First-principles data

ScCo₄Sn₂Ge₄ (I4̄2m, #121) / r²SCAN+rVV10 / average volume per atom: 15.7 A^3/atom
pentaniobium trisilicide (Fmmm, #69), Sb incorporated on the Si sublattice (Sb_Si) (site 3 of 3), 1 of 12 replaced / r²SCAN / ΔE_sub: 2.67 eV
V2Mo13 (P-1) / PET-OMAD-S (machine-learned potential) / lowest zone-center optical phonon frequency (negative if imaginary): 147.9 cm-1
BaRh₂In₅(010) slab (Immm, #71), t_film = 19.5 Å / GGA-PBEsol / γ_surf: 0.94 J m⁻²
Ti₃Sn (Pm3̄m, #221), Ba incorporated on the Ti sublattice (Ba_Ti), 1 of 24 replaced / HSE12s / electronic DOS in a window of about ±0.4 eV centered on the Fermi energy: 0.904 states/eV per atom
La₃Au₂As₄ (C2/m, #12) / MACE-MPA-0 (machine-learned potential) / bulk modulus: 63 GPa
Nb4Rh5As5 (I-4), Se substituting for As (8-fold site), 1 in 15 / GGA-PBEsol / calculated largest energy gap near the Fermi level: 0.767 eV / calculated highest occupied to lowest unoccupied eigenvalue gap: 0.000 eV
Ga₂Al₄P₃As₃ (Pm, #6), neutral missing Al atom (v_Al) (site 1 of 4), periodic cell with 24 atoms / r²SCAN (remark: doubtful: the moment doesn't fit the electron count, so bands are partly filled on this k-mesh) / cell spin magnetic moment: 1.293 μB / maximum local spin moment: 0.234 μB